DFT results

## potassium thallium fluoride (K₅TlF₆) [C2/m]
r2SCAN results
conduction-band effective mass: 1.10 m_e

## C₂₂H₁₆N₂O [P1]
r2SCAN+rVV10 results
conduction-band effective mass: 3.90 m_e

## CsHgAsCl6 [P312]
r2SCAN+rVV10 results
conduction-band effective mass: 1.40 m_e

## sodium thallium magnesium chloride (Na₃Tl₃MgCl₈) [R3̄m]
r2SCAN+rVV10 results
conduction-band effective mass: 0.64 m_e

## SrAgO2 [C2/m]
r2SCAN results
conduction-band effective mass: 0.70 m_e

## K2MnCl5 [I4mm]
r2SCAN+U+rVV10 results
conduction-band effective mass: 3.80 m_e

## PbRhIO₆ [P312]
r2SCAN results
conduction-band effective mass: 0.69 m_e

## C₉H₇NS₂ [P2₁/c]
r2SCAN+rVV10 results
conduction-band effective mass: 6.20 m_e

## KNa₂AsO₄ [Pmn2₁]
r2SCAN results
conduction-band effective mass: 0.48 m_e

## Ba2AlRuO6 [R-3m]
r2SCAN results
conduction-band effective mass: 2.90 m_e

## barium tantalum oxide (Ba₂TaO₅) [Pnma]
r2SCAN results
conduction-band effective mass: 5.00 m_e

## CaLa2CrO6 [P-1]
r2SCAN+U results
conduction-band effective mass: 2.30 m_e

## C₁₀H₂₁NO₃ [P2₁]
r2SCAN+rVV10 results
conduction-band effective mass: 2.10 m_e

## LaPdF6 [Fm-3m]
r2SCAN results
conduction-band effective mass: 1.20 m_e

## ruthenium iridium oxide (Ru₃IrO₈) [Immm]
HSE06 results
conduction-band effective mass: 0.60 m_e

## potassium zinc tin selenide (K₂ZnSn₂Se₆) [P4/ncc]
r2SCAN+rVV10 results
conduction-band effective mass: 0.64 m_e

## cesium cerium protactinium selenide (Cs₂Ce₂PaSe₆) [C2/m]
r2SCAN+rVV10 results
conduction-band effective mass: 31.00 m_e

## La7Ta3W4O30 [P-1]
r2SCAN results
conduction-band effective mass: 13.00 m_e

## RbGa₂P₅O₁₆ [Pc]
r2SCAN results
conduction-band effective mass: 0.53 m_e

## yttrium manganese selenide (Y₂MnSe₄) [Fd3̄m]
r2SCAN+rVV10 results
conduction-band effective mass: 0.48 m_e

## francium copper fluoride (FrCuF₃) [P4/mbm]
r2SCAN results
conduction-band effective mass: 3.70 m_e

## Bi₂ScS₄Br [C2/m]
r2SCAN+rVV10 results
conduction-band effective mass: 0.80 m_e

## C17H17NO [P21]
r2SCAN+rVV10 results
conduction-band effective mass: 6.40 m_e

## BaH2Te2O8 [P21/c]
r2SCAN results
conduction-band effective mass: 0.58 m_e